First-principles data

With r²SCAN on r²SCAN+rVV10 geometries, we obtain for a slab model of the tetragonal HfO2 (101) surface (P42/nmc, free-standing, 6 cation layers) (indexed on a 3.6 × 3.6 × 5.2 Å cell, with 2 H2O taken up on each face, doped with 2 Gd for Hf and 1 O vacancy per 45 Å² cell, dopants in the outermost cation layer at the face with the lower vacuum level before doping) (remark: the same calculation in r2SCAN+rVV10 missed its lab check; includes the doped film's leaving its phase; the doped film is only metastable with the dopants in the middle) a segregation energy E_seg relative to the centre of the film (negative if favourable) of -0.419 eV per Gd.